the study of doping limits (r²SCAN, against HSE06's band edges) predicts that MgSe in P6_3/mmc has an EF − EV at the p-type doping limit of -0.11 eV, an n-type dopability limit below the conduction-band minimum (CBM) of -0.01 eV and a higher of the two doping limits, each measured into the gap from its band edge of -0.01 eV.

the study of doping limits (r²SCAN+rVV10, against HSE06's band edges) predicts that RhNaSeS in R3m has an EF − EV at the p-type doping limit of -0.95 eV and an n-type dopability limit below the conduction-band minimum (CBM) of 0.18 eV.

the study of doping limits (r²SCAN+rVV10, against HSE06's band edges) predicts that orthorhombic RuTe2 has an EF − EV at the p-type doping limit of -0.94 eV and an n-type dopability limit below the conduction-band minimum (CBM) of -0.38 eV.

the study of doping limits (r²SCAN+rVV10, against HSE06's band edges) gives InSiS in R-3m an EF − EV at the p-type doping limit of -0.05 eV and an n-type dopability limit below the conduction-band minimum (CBM) of -0.21 eV.

the study of doping limits (r²SCAN+rVV10, against HSE06's band edges) gives InAsS in P3m1 an EF − EV at the p-type doping limit of -0.93 eV.

the study of doping limits (r²SCAN, against HSE06's band edges) predicts that spinel MgY2Se4 has an EF − EV at the p-type doping limit of 0.26 eV, an n-type dopability limit below the conduction-band minimum (CBM) of -0.74 eV and a higher of the two doping limits, each measured into the gap from its band edge of 0.26 eV.

the study of doping limits (r²SCAN, against HSE06's band edges) gives ZnCs2GeSe4 in C2 an EF − EV at the p-type doping limit of 0.33 eV and an n-type dopability limit below the conduction-band minimum (CBM) of 0.65 eV.

the study of doping limits (r²SCAN+rVV10, against HSE06's band edges) gives wurtzite-derived Zn2SbN3 an EF − EV at the p-type doping limit of 0.84 eV and an n-type dopability limit below the conduction-band minimum (CBM) of -0.89 eV.

the study of doping limits (r²SCAN, against HSE06's band edges) gives Ca2OSe in Pmmn an EF − EV at the p-type doping limit of -0.49 eV and an n-type dopability limit below the conduction-band minimum (CBM) of -0.81 eV.

the study of doping limits (r²SCAN, against HSE06's band edges) predicts that Th2Rh2O7 in Fd-3m has an EF − EV at the p-type doping limit of -0.15 eV and an n-type dopability limit below the conduction-band minimum (CBM) of 1.94 eV.

the study of doping limits (r²SCAN, against HSE06's band edges) predicts that CdZnSeS in Pca21 has an EF − EV at the p-type doping limit of -0.35 eV, an n-type dopability limit below the conduction-band minimum (CBM) of -0.50 eV and a higher of the two doping limits, each measured into the gap from its band edge of -0.35 eV.

the study of doping limits (r²SCAN+rVV10, against HSE06's band edges) gives ordered Ga0.5Al15.5Sb19 in R3 an EF − EV at the p-type doping limit of 0.44 eV, an n-type dopability limit below the conduction-band minimum (CBM) of 0.20 eV and a min(n-type doping limit below CBM, p-type doping limit above VBM) of 0.20 eV.

the study of doping limits (r²SCAN, against HSE06's band edges) predicts that BP in R3m has an EF − EV at the p-type doping limit of -0.99 eV and an n-type dopability limit below the conduction-band minimum (CBM) of -0.67 eV.

the study of doping limits (r²SCAN+rVV10, against HSE06's band edges) predicts that PbZn31Te32 in P-43m has an EF − EV at the p-type doping limit of -0.67 eV and an n-type dopability limit below the conduction-band minimum (CBM) of 1.13 eV.

the study of doping limits (r²SCAN+rVV10, against HSE06's band edges) predicts that YKS2 in R-3m has an EF − EV at the p-type doping limit of 0.25 eV and an n-type dopability limit below the conduction-band minimum (CBM) of -0.75 eV.

the study of doping limits (r²SCAN, against HSE06's band edges) predicts that ordered Sn0.5Ge0.5O2 in I4_1md has an EF − EV at the p-type doping limit of 0.90 eV and an n-type dopability limit below the conduction-band minimum (CBM) of -1.73 eV.